Calculated properties

compound	case	method	remark	infrared band strength per cell for out-of-plane polarisation [km/mol]
low-cristobalite SiO₂(101) (single-silanol coverage: 4.9 nm⁻²)	band of the bend of OH bonded to Si (mixed with the Si-O stretch of OH bonded to Si; one mode per cell) at the reacting site before the step O-MoCl4* + SiH4 → O-MoHCl3* + SiH3Cl (earlier: MoCl5 binds at O-H and loses Cl as HCl), cell area 1.6 nm²	rev-vdW-DF2	not checked against measurements	1.8